[r2SCANh] Fe₄Mo₂O₉ (iron molybdenum oxide) (space group P1̄) (remark: the magnetic order is undecided): site magnetic moment (max.) = 3.84 μ_B, magnetization = 0.07 T, energy change from FM to the most stable non-FM ordering = -69 meV per magnetic atom
[DFT (r2SCAN)] PdZrO3 (space group P21): average volume per atom = 12 Å³/atom
[r2SCAN+rVV10] AlTiS₃ (aluminum titanium sulfide) (space group P3̄m1): ΔEf = -1.4 eV per atom
[r2SCAN+U] BaMo₂O₄ (barium molybdenum oxide) (space group P2₁2₁2): magnetic moment = 0.0 μB per atom
[G₀W₀@HSE06 with spin-orbit coupling] Ga₂Sb₂S (space group P6̄m2), start: HSE06: class margin from G₀W₀ quasiparticle energies = 0.39 eV, signed inversion gap at the G0W0 level (negative when bands are inverted) = -0.42 eV, lasting inversion energy from one-shot GW = -0.39 eV
[DFT (r2SCAN)] Al₂(CN₂)₃ (space group R3̄c): magnetic moment = 0.0 μB per atom
[DFT (r2SCAN)] Ti4Mn2N (space group Fd-3m), (110) surface: E_surf = 2.1 J/m^2
[DFT (r2SCAN)] Ba2CuHgO4 (space group P4/mmm), (110) surface: E_surf = 0.7 J/m^2
[DFT (r2SCAN)] Ta₉W₃Fe₁₄ intermetallic (space group R3m): shear modulus G = 110 GPa, Young modulus = 279 GPa
[r2SCAN+U] MnAlZrO₅ (manganese aluminum zirconium oxide) (space group P2₁/c): ΔEf = -3.1 eV per atom
[DFT (r2SCAN)] PbPtO₃ (lead platinum oxide) (space group Fd3̄m): average volume per atom = 14 Å³/atom
[r2SCAN+rVV10] Sb₂SiS₅ (space group C2): density ρ = 3.15 g/cc, decomposition energy (negative if stable) = 61 meV/atom, crystal binding energy relative to isolated atoms = 3.64 eV per atom
[r2SCAN+U] V₃(PO₄)₂ (space group C2/m): average volume per atom = 10 Å³/atom
[DFT (r2SCAN)] Hf₄PtAu₂Si (hafnium platinum gold silicide) (space group Amm2), (211) slab: E_surf = 1.6 J/m^2
[DFT (r2SCAN)] Ca2Gd2O5 (space group C2/m): average volume per atom = 14 Å³/atom
[DFT (r2SCAN)] Li₆O₂(O₂) (space group C2/m): ΔEf = -1.8 eV per atom
[DFT (r2SCAN)] LiBC₇ (space group Pnma): average volume per atom = 9 Å³/atom
[r2SCAN+rVV10] InGaSnGe₂Te (space group Pmma): shear modulus G = 26 GPa, Young modulus = 67 GPa
[DFT (r2SCAN)] Ti₂MoFe₆ intermetallic (space group P6₃/mmc), (0001) slab: E_surf = 2.7 J/m^2
[hybrid DFT (HSE06)] In₃As₅F₁₂ (space group Cc): theoretical electronic band gap = 2.5 eV
[DFT (r2SCAN)] Mg₂PdF₆ (magnesium palladium fluoride) (space group P3̄1m): shear modulus G = 42 GPa, Young modulus = 110 GPa
[r2SCAN+U] WBO₄ (space group Amm2): magnetic moment = 0.0 μB per atom
[r2SCAN+U+rVV10] LaVF7 (space group P-1): average volume per atom = 12 Å³/atom
[r2SCAN+rVV10] NiCoMnMo4B7N7SeS7Cl6 (space group P-3) (remark: the magnetic order is undecided): magnetic moment = 0.0 μB per atom